Crystal	Symmetry	Method	Lowest zone-center optical phonon frequency (negative if imaginary) [cm⁻¹]
hexagonal Cu7Co	P-6m2, No. 187	SevenNet-l3i5 (machine-learned potential)	110.4
rhombohedral In2YNaBr6	R3, No. 146	PBEsol	38.77